Computed values

ordered ZnSe0.25S0.75 [P-43m, cubic], H_S defect, chemically ordered alloy
functional: r2SCAN with HSE06 band edges
remark: this method missed its lab check
q_max (stable charge states): 1 e
lowest stable defect charge state: -1 e

H interstitial inside the layer of free-standing monolayer 1T-ZrSe2
functional: rev-vdW-DF2
remark: depends on the cell's size; the same atoms are lower as another defect; one charge is never the lowest in HSE06 (negative U); such values missed their lab check
(0/+) thermodynamic transition level above the valence band edge: -0.11 eV
(0/+) thermodynamic transition level below the conduction band edge: 0.57 eV
(+1/0) charge transition level relative to the vacuum level: -5.87 eV

C on O's site with added H near the interface of amorphous Al2O3 on β-Ga2O3(-201), 0.8 Å into β-Ga2O3 from interface 1
functional: HSE06
remark: one site in one model; includes a wider rearrangement of the stack; the passivant doesn't stay bonded at the defect; not checked against measurements
binding energy E_b referenced to an isolated H atom, positive for a bound state, with the defect charge unchanged at +4: 1.37 eV
binding energy E_b referenced to an isolated H atom, positive for a bound state, with the defect charge unchanged at +3: 3.53 eV
binding energy E_b referenced to an isolated H atom, positive for a bound state, with the defect charge unchanged at +2: 2.50 eV

amorphous Ga-Zn mixed oxide with a molar Ga-to-Zn ratio of 2:1, Ga atom (bonded to 4 O at 1.83 to 1.90 Å), quenched structure 4, no defects
functional: r2SCAN with semicore states
remark: such values missed their lab check; a learned potential made the glass
nuclear quadrupole coupling constant C_Q of ⁷¹Ga: 20.4 MHz

atomic Al adsorbed on Al/Cu-terminated θ-CuAl2(101)
functional: rev-vdW-DF2
net Bader charge of the adsorbate: 0.23 e
work function change upon adsorption at one adsorbate per 1.41 nm²: -0.10 eV
wavenumber of the stiffest harmonic adsorbate mode: 235 1/cm

surface-hydroxylated m-HfO2(001) (7.6 OH_br/nm²), surface Hf atom (bonded to 6 O, and to N of the adsorbate; 1.0 Å below the adsorbate-free surface's top heavy atom; one of 2 alike) beside the adsorbed product of the step O-H* + ZrCp(NMe2)3 → O-Zr(C5H5)(NMe2)2* + HNMe2, areal coverage of 0.95 per square nanometer
functional: r2SCAN ΔSCF on r2SCAN+rVV10 geometries
remark: its lab check passed, but had no case like this; the product may have lower forms; less sure for a transition metal in a compound
Hf 4f7/2 relative binding energy (substrate line set to zero): 0.08 eV
Hf 4f7/2 initial-state shift vs. the substrate line: 0.02 eV
final-state (screening) contribution to the Hf 4f7/2 binding energy shift from the substrate line: 0.06 eV

OOH adsorbed on the MeCp-precovered Ir(111) surface (1.9 MeCp/nm²), A = 1.61 nm²
functional: rev-vdW-DF2
remark: this method missed its lab check on clean surfaces; an adsorbed state may be short-lived
energy of formation from H2O(g) and H2(g): 2.92 eV

Co [P63/mmc], free-standing 2.38 nm thick (0001) film, 12 atomic layers, 300 K, current along [11-20]
functional: r2SCAN on rescaled PBEsol geometries
remark: not checked against measurements
G_ball/W (ΔE_F = -0.2 eV): 31.0 G₀/nm
G_ball/W (ΔE_F = -0.1 eV): 31.1 G₀/nm
G_ball/W (ΔE_F = +0.1 eV): 33.4 G₀/nm
G_ball/W (ΔE_F = +0.2 eV): 34.8 G₀/nm

rutile MgF2, O_F defect
functional: r2SCAN with HSE06 band edges
remark: a charge may not be stable; the carriers may be the host's own; a further charge may be stable; this method missed its lab check
q_max (stable charge states): 3 e

cubic SrTiO3 (Pm-3m) with Sb on 12.5% of the Ti sites (2.1×10²¹ cm⁻³), periodic array of neutral dopants, at the undoped r2SCAN lattice, no spin-orbit coupling
functional: TASK on r2SCAN geometries
remark: the same calculation in HSE06 missed its lab check; forms that distort the whole host were lower
calculated band-gap change ΔE_g for jellium electron doping of the pure host to the same carrier concentration: 0.203 eV
optical effective mass of the undoped host with the same number of electrons added in a jellium background: 0.807 mₑ
bare free-carrier plasmon energy of the impurity-free host with the same number of added electrons in jellium: 1.89 eV

amorphous In-Ga mixed oxide with a molar In-to-Ga ratio of 1:2, Ga atom (bonded to 5 O; 3.39 Å from the defect) at an O vacancy (charge 0; the missing O was bonded to 2 In and 1 Ga; nearest metals Ga at 1.5 Å, In at 1.8 Å, In at 2.3 Å, Ga at 3.4 Å and Ga at 3.4 Å)
functional: r²SCAN
remark: such values missed their lab check; a learned potential made the glass
nuclear quadrupole coupling constant C_Q of ⁷¹Ga: 22.3 MHz
EFG asymmetry parameter η: 0.60

breaking of the Sn-O bond in a cluster model of SnO2, Sn(OH)2F-OSn(OH)3, on reaction with HCl in the aqueous phase, 3 additional explicit water molecules, 1 M preassociated etchant, incoming ligand binds to the metal first
functional: ωB97M-V/C-PCM//B3LYP-D4
remark: this method missed its lab check; the metal has fewer neighbors than in many solids, so may react far more easily than its film; the metal may hold too few waters; ωB97M-V's barriers on metals are below measured ones; forms with a further bridge, which can be much lower, were left out
Gibbs energy of activation at 25 °C taken as the largest increase from the reactants or any preceding minimum: 51.3 kJ/mol
log10 of the per-bond transition state theory rate in s⁻¹ at 25 °C with 1 M preformed etchant complex: 3.8

ordered In0.25Al0.75P [P-43m, cubic], Ca_In defect, chemically ordered alloy
functional: r2SCAN with HSE06 band edges
remark: a further charge may be stable; this method missed its lab check
q_max (stable charge states): 0.00 e
lowest stable defect charge state: -1 e

the reaction Al(CH3)2Cl* → Al(CH3)Cl* + CH3* on Al/Ni-terminated NiAl(110) precovered with 3.2 PF3 per nm², 0.94 nm² cell
functional: r2SCAN+rVV10//rev-vdW-DF2
remark: the same calculation in rev-vdW-DF2 missed its lab check on clean surfaces' barriers; it may split as it lands
E_a from the adsorbed reactant: 0.22 eV

adsorbate-free Pt(111) surface, ordered monolayer of the phosphonic acid C6H7O3P (R-PO(OH)2 → RPO3H* + ½ H2, R = phenyl), 3.75 molecules/nm², 1 per cell
functional: optB88-vdW on rev-vdW-DF2 geometries
remark: not checked against measurements
monolayer formation energy per molecule from the uncoated substrate and the vapor (negative values favorable): -1.40 eV

the gas-phase dissociative ionization e⁻ + SiCl3(NEtMe) → SiCl3 + NEtMe⁺ (rearranged) + 2 e⁻
functional: CCSD(T)//ωB97X-D3(BJ)
remark: not checked against measurements
E_th (thermochemical, 0 K): 9.47 eV

zircon-type HfSiO4, Cu_Si defect, under the most favourable growth conditions for the dopant, Δμ_Cu = -0.47 eV and Δμ_Si = -7.1 eV relative to the elemental phases
functional: r2SCAN with HSE06 band edges
remark: not checked against measurements
formation energy in the +1 charge state with the Fermi level at the valence band maximum: 3.17 eV
formation energy in the 0 charge state with the Fermi level at the valence band maximum: 3.78 eV
formation energy in the -1 charge state with the Fermi level at the valence band maximum: 5.48 eV
formation energy in the -2 charge state with the Fermi level at the valence band maximum: 8.69 eV
defect formation energy E^f for a mid-gap Fermi level: 1.45 eV

α-cristobalite SiO2(101) surface with 4.9 single silanol groups per nm², band of the Si-O stretch of OH bonded to Si (mixed with the bend of OH bonded to Si; motion of the slab's own bonds; 8 modes per cell) at the reacting site before the step O-H* + SiMe3Cl → O-SiMe2Cl* + CH4, simulation cell of 1.6 nm²
functional: PBEsol
remark: such values missed their lab check in r2SCAN+rVV10
intensity-weighted harmonic frequency ΣI_iω_i/ΣI_i: 910 1/cm

monoclinic ZrO2 [P21/c], Zn on Zr's site, net spin 2 μB at charge +2 and 1 μB at charge +1
functional: HISS
remark: the same atoms are lower as another defect; one charge is never the lowest (negative U); the host also self-traps holes; such barriers missed their lab check, and real ones can be far lower
classical h⁺ capture barrier (CCD curve crossing, q_initial = +1): 0.02 eV
non-radiative hole-capture barrier by Marcus theory, starting from charge state +1: 0.02 eV

tetragonal SrTiO3, Mo_Ti defect, charge -1, spin 3/2, about C4h symmetry, nucleus: Ti with 6 O at 1.88 to 1.99 Å, 3.9 Å from the atom with the most spin, mean of 6 alike
functional: HSE06
remark: hardly checked against measurements for such a metal; some of the distortion may be the host's own; the orbital term is left out, and may be large
⁴⁷Ti anisotropic hyperfine coupling b (A∥ = a + 2b): -0.23 MHz

HfO2/SiO2/Si(001), O vacancy (charge 0; 0.5 Å into the amorphous SiO2 from the SiO2/HfO2 interface nearest the channel's upper face; nearest its centre are Si at 1.5 Å, O at 2.0 Å and Hf at 2.0 Å) in a stack
functional: PBEsol on HSE06 geometries
remark: atoms' shifts narrowly missed their lab check; one small model of the interface
initial-state O 1s core-electron binding energy shift (ΔCEBE) induced by the defect on one atom lying 2.8 Å from its centre, the lower in value of 2 classes at that radius: -0.51 eV
defect-induced initial-state O 1s binding-energy shift for one atom 2.8 Å from the defect center (higher-valued of 2 site types at that distance): -0.03 eV
defect-induced initial-state Hf 4f CLS of a single atom at 2.8 Å from the centre of the defect: 0.45 eV
initial-state O 1s core-electron binding energy shift (ΔCEBE) induced by the defect on one atom lying 2.9 Å from its centre, the lower in value of 2 classes at that radius: -0.41 eV
defect-induced initial-state O 1s binding-energy shift for one atom 2.9 Å from the defect center (higher-valued of 2 site types at that distance): 0.14 eV
defect-induced initial-state Si 2p CLS of a single atom at 2.9 Å from the centre of the defect: 0.20 eV

nitrogen substituting for oxygen near the interface of amorphous Al2O3 on amorphous InGaZnO4, at a depth of 2.6 Å in amorphous Al2O3 from interface 2, 2-fold coordinated by Al
functional: HISS
remark: one site in one model; a metastable level in HSE06; not converged with the cell's size; its depth differs with its charge; the same calculation in HSE06 missed its lab check
ε(+3/+2) − E_VBM, a-InGaZnO4: 1.02 eV
ε(+2/+1) − E_VBM, a-InGaZnO4: 1.88 eV

amorphous InGaZnO4, reaction In-O + H2 → In-H + H-O of one molecule with one In-O bond, at one 2.26 Å bond picked as typical, with the attacked In bonded to 6 O, and the leaving O to 2 Zn and 2 In at angles of 90°, 99° and 132° to the bond
functional: r2SCAN+rVV10
remark: a learned potential made the glass
ZPE correction to the energy of the reactant complex (relative to the isolated molecule and pristine glass): 0.16 eV

(0001)-oriented wurtzite Al0.67Sc0.33N between shorted (111)-oriented platinum electrodes, 8 cation planes thick, ordered alloy with zigzag chains of the rarer cation, fcc Pt strained to fit the film, abrupt single-domain model, polarized from bottom to top, with one added H atom in the layer of cation plane 3 from the bottom, one per 55 Å², neutral cell, planes counted from the interface that the polarization points away from
functional: r2SCAN+rVV10
remark: not checked against measurements
mean net Bader charge on the cations of cation layer 7: 2.23 e
mean net Bader charge on the cations of cation layer 8: 2.18 e